Task: estimate the DFT-r2SCAN result for CaYAlO4 (I4mm).
Answer: optical permittivity ε_opt 3.82, lowest optical phonon frequency at Γ 128 cm-1, highest zone-centre phonon wavenumber with the longitudinal-optical (LO) correction 867 cm-1, lowest polar phonon frequency 128 cm-1 and static birefringence 1.31